Simulation summary

Q: What does DFT (LDA) give for diamond-cubic germanium (remark: doubtful: it includes the strain energy of another functional's geometry)?
A: The relative energy vs. the P43212 polymorph is -108.1 meV per atom.

Task: estimate the PBE+D3 result for rutile-type silica (remark: doubtful: it includes the strain energy of another functional's geometry).
Answer: relative energy vs. the P43212 polymorph 14.20 meV per atom